- In3Ga4P3As4 (Cm), Si substituting for P (site 2 of 3), 1 in 9: HSE06 calculated ε(lowest unoccupied) − ε(highest occupied) 0.000 eV
- chalcopyrite zinc tin antimonide, Si on the Zn site (Si_{Zn}), 1 out of 8: GGA-PBEsol calculated ε(lowest unoccupied) − ε(highest occupied) 0.000 eV
- Ba2LaRuO6 (P-1), Na substituting for Ba, 1 in 6: WC (remark: not the ground state) calculated ε(lowest unoccupied) − ε(highest occupied) 0.000 eV
- monoclinic Ca₂CrPO₇ (Cm, No. 8), neutral O monovacancy (V_{O}) (site 2 of 5), 33-atom supercell: HSE06 calculated ε(lowest unoccupied) − ε(highest occupied) 2.231 eV, cell spin magnetic moment 3 μB, maximum atom-resolved spin moment 1.161 μB
- rhombohedral Y₃In₃TiS₈ (R3̄m, No. 166): r²SCAN calculated ε(lowest unoccupied) − ε(highest occupied) 0.058 eV
- rhombohedral In₇P₆As (R3m, No. 160), S on the P site (S_{P}) (site 6 of 6), x_S = 16.7%: r2SCAN+rVV10 calculated ε(lowest unoccupied) − ε(highest occupied) 0.000 eV
- rhombohedral In₅Ga₃P₄As₄ (R3m, No. 160): SOGGA calculated ε(lowest unoccupied) − ε(highest occupied) 0.000 eV
- rhombohedral Ca₂AgO₆At (R3, No. 146), neutral Ag monovacancy (V_{Ag}), 40-atom supercell: r²SCAN calculated ε(lowest unoccupied) − ε(highest occupied) 0.000 eV
- stannite copper zinc tin sulphide, Mn on the Cu site (Mn_{Cu}), x_Mn = 25%: r²SCAN (remark: doubtful: the moment doesn't fit the electron count, so bands are partly filled on this k-mesh) calculated ε(lowest unoccupied) − ε(highest occupied) 0.000 eV
- tetragonal InGa₃P₂As₂ (P4̄m2, No. 115), N on the P site (N_{P}), 1 out of 8: GGA-PBEsol calculated ε(lowest unoccupied) − ε(highest occupied) 0.094 eV
- trigonal Cd₅HgS₄Se₂ (P3m1, No. 156): LDA calculated ε(lowest unoccupied) − ε(highest occupied) 0.132 eV
- rhombohedral lanthanum gallium oxide (R3̄c, No. 167), Nd on the La site (Nd_{La}), 1 out of 6: HSE06 calculated ε(lowest unoccupied) − ε(highest occupied) 5.264 eV, cell spin magnetic moment 3 μB, maximum atom-resolved spin moment 2.903 μB
- cubic Ti₆Al₂O (Fm3̄m, No. 225), neutral Al monovacancy (V_{Al}), 36-atom supercell: r²SCAN (remark: doubtful: the moment doesn't fit the electron count, so bands are partly filled on this k-mesh) calculated ε(lowest unoccupied) − ε(highest occupied) 0.000 eV
- TlSe-type InGaTe₂, P on the Te site (P_{Te}), 1 out of 16: HSE06 calculated ε(lowest unoccupied) − ε(highest occupied) 0.000 eV
- triclinic Ga₂TeSe (P1̄, No. 2), Ge on the Ga site (Ge_{Ga}) (site 3 of 4), 1 out of 16: r2SCAN+D3(BJ) calculated ε(lowest unoccupied) − ε(highest occupied) 0.000 eV
- trigonal Mo₂STe₃ (P3m1, No. 156), neutral Te monovacancy (V_{Te}) (site 4 of 6), 36-atom supercell: LDA calculated ε(lowest unoccupied) − ε(highest occupied) 0.000 eV
- In4Ga2As3Sb3 (P3m1), Sn substituting for In (site 4 of 4), 1 in 12: HSE06 calculated ε(lowest unoccupied) − ε(highest occupied) 0.000 eV
- monoclinic Li₂In₂SiS₆ (Cc, No. 9), neutral Li-on-Si antisite (Li_{Si}), 44-atom supercell: DD-RSH-CAM calculated ε(lowest unoccupied) − ε(highest occupied) 2.002 eV, cell spin magnetic moment 1 μB, maximum atom-resolved spin moment 0.271 μB
- HgZn3Se3Te (P3m1), Br substituting for Te, 1 in 4: LDA calculated ε(lowest unoccupied) − ε(highest occupied) 0.000 eV
- chalcopyrite CdSiAs2 (I-42d), Ir substituting for Cd, 1 in 10: WC calculated ε(lowest unoccupied) − ε(highest occupied) 0.000 eV
- monoclinic BaSb₂P (C2/m, No. 12), K on the Ba site (K_{Ba}), 1 out of 8: WC calculated ε(lowest unoccupied) − ε(highest occupied) 0.000 eV
- rhombohedral perovskite BiAlO₃, Cu on the Al site (Cu_{Al}), 1 out of 8: LC-ωPBE calculated ε(lowest unoccupied) − ε(highest occupied) 6.607 eV, cell spin magnetic moment 2 μB, maximum atom-resolved spin moment 1.073 μB
- orthorhombic HfCoP (Pnma, No. 62), neutral P monovacancy (V_{P}), 24-atom supercell: HSE06 calculated ε(lowest unoccupied) − ε(highest occupied) 0.000 eV
- rhombohedral In₅Al₃As₄Sb₄ (R3m, No. 160), Se on the Sb site (Se_{Sb}) (site 4 of 4), 1 out of 12: r²SCAN calculated ε(lowest unoccupied) − ε(highest occupied) 0.000 eV
- Ruddlesden–Popper Sr₃Ti₂O₇ (I4/mmm, No. 139), Lu on the Sr site (Lu_{Sr}) (12-fold site), 1 out of 6: HSE06 calculated ε(lowest unoccupied) − ε(highest occupied) 0.000 eV
- trigonal Hg₂SeTe (P3m1, No. 156): GGA-PBEsol calculated ε(lowest unoccupied) − ε(highest occupied) 0.000 eV
- tetragonal Cu₂HgSnTe₄ (I4̄2m, No. 121), Br on the Te site (Br_{Te}), 1 out of 16: HSE06 calculated ε(lowest unoccupied) − ε(highest occupied) 0.000 eV
- monoclinic Hf₂ZrPd₄Si₄ (C2/m, No. 12): vdW-DF-cx calculated ε(lowest unoccupied) − ε(highest occupied) 0.000 eV
- cubic Hf₃Au₂Al (Fd3̄m, No. 227): HSE06 calculated ε(lowest unoccupied) − ε(highest occupied) 0.000 eV
- trigonal In₆P₅Sb (P3m1, No. 156), neutral P monovacancy (V_{P}) (site 5 of 5), 36-atom supercell: HSE06 calculated ε(lowest unoccupied) − ε(highest occupied) 0.000 eV
- cubic MgTl₂MnF₆ (Fm3̄m, No. 225), S on the F site (S_{F}), 1 out of 18: DD-RSH-CAM calculated ε(lowest unoccupied) − ε(highest occupied) 0.000 eV, maximum atom-resolved spin moment 4.546 μB
- tetragonal ThP₂S₆ (P4₂/m, No. 84), neutral P monovacancy (V_{P}), 36-atom supercell: GGA-PBEsol calculated ε(lowest unoccupied) − ε(highest occupied) 0.527 eV